Calculated properties

Compound; Symmetry; System; Theory; DD-RSH-CAM energy separation between the deepest anion vacancy level and the nearer band edge [eV]; DD-RSH-CAM donor transition level below the conduction band minimum [eV]
ordered Hg0.4Cd0.4Zn0.2Se; I-4m2; selenium vacancy defect; the study of a defect in DD-RSH-CAM (with r2SCAN+rVV10's lattice and size correction); 0.30; 0.30